Simulation summary

Q: What does WC give for half-Heusler titanium cobalt antimonide (-2.4% biaxial strain in the (111) plane)?
A: The theoretical band gap is 0.97 eV.

Task: estimate the HSE06@PBE result for Ge1 O8 Si3 in #65 (-0.5% biaxial strain in the (001) plane).
Answer: theoretical band gap 6.00 eV